compound  case  method  remark  substitutional gallium energy relative to the most stable gallium state there [eV]  relative stability of the Ga_Rh–V_Rh pair (energy above the most stable Ga state there) [eV]  Ga interstitial(cy) energy relative to the Ga ground-state configuration there [eV]
Ga interface diffusion at the Rh(111) ∥ α-quartz SiO2(0001) CSL interface (O-terminated)  13:4 supercell match, relative rotation 13.9°, with the strain (-1.5% and -1.5%) applied to SiO2  DFT (PBEsol)  the same calculation in r2SCAN missed its lab check; an idealized interface  0.15  0.00  0.40